Simulation summary

compound & symmetry & system & method & remark & result \\
\hline
rutile TiO2 & P42/mnm & interstitial H next to interstitial H & hybrid DFT (HSE06) & sensitive to the host's soft mode & magnetic moment (q = +2) 0 μB; magnetic moment (q = 0) 2 μB \\
hexagonal calcium copper zinc phosphide Ca2CuZn2P3(0001) surface & P63/mmc, hexagonal & outermost layer Zn, subsurface P, from the bulk band edges & hybrid DFT (HSE06) & - & VBM depth below vacuum 4.0 eV \\
InxGa1−xP (x = 0.631) & F-43m, cubic & random alloy & r2SCAN+rVV10 & - & heat of mixing 19.6 meV per atom; ΔH_mix/[x(1 − x)] 0.169 eV per shared site; density 4.59 g cm⁻³; relative volume deviation from Vegard's law -0.1 % \\
Sc3Ga5O12 & Ia-3d & Mn on Sc's site & hybrid DFT (HSE06) & - & trap level Et − Ev (+2/+1) 0.13 eV; trap depth Ec − Et (+2/+1) 5.32 eV; trap level Et − Ev (+1/0) 1.04 eV; donor ionization energy (+1/0) 4.41 eV; acceptor ionization energy (0/-1) 1.89 eV; trap depth Ec − Et (0/-1) 3.55 eV \\